Computed values

When the reaction Me-amd* + HI* → HMe-amd* + I* on Rh(111) (HMe-amd: N,N'-dimethylacetamidine, Me-amd: N,N'-dimethylacetamidinate) is calculated with RPBE//rev-vdW-DF2, the activation barrier with respect to the separately adsorbed reactants is 0.57 eV.
We ran ωB97M-V//PBE0-D3(BJ) on the gas-phase reaction Al(NEtMe)3 + HF → AlF(NEtMe)2 + HNEtMe (remark: not checked against measurements) and found that its enthalpy change of the reaction at 298 K is -107.3 kJ/mol, its reaction free energy at 298 K and 1 bar is -119 kJ/mol, its reaction free energy at 500 K and 1 bar is -128 kJ/mol and its reaction free energy at 700 K and 1 bar is -137 kJ/mol.
When RuO4 adsorbed on a full inhibitor layer of butanethiol (bound by BuSH → C4H9S* + ½ H2; 5.6 per nm²), less one molecule per cell, on bare TiN(100) surface (1.78 nm² cell) is calculated with transition-state theory on r²SCAN+rVV10 (remark: not checked against measurements; its electronic state is in doubt; the adsorbed precursor is ionized, so this holds only at about one per cell; the reference layer relaxed to a lower form; with estimated vibrations), the Arrhenius activation energy of molecular desorption at 250 °C is 0.75 eV, the log10 of the frequency factor for molecular desorption in s⁻¹ at 250 °C is 15.4, the log10 of the rate coefficient for molecular desorption in s⁻¹ at 150 °C is 6.4, the log10 of the rate coefficient for molecular desorption in s⁻¹ at 250 °C is 8.2 and the log10 of the rate coefficient for molecular desorption in s⁻¹ at 350 °C is 9.3.
When the pre-reactive complex of MoOF₄ and NH₃ in their gas-phase addition to form Mo(NH₂)(OH)F₄ (singlet) is calculated with r²SCAN-D4//ωB97X-D3(BJ) (remark: not checked against measurements), the H − H(separated reactants) at 298 K is -56.0 kJ/mol.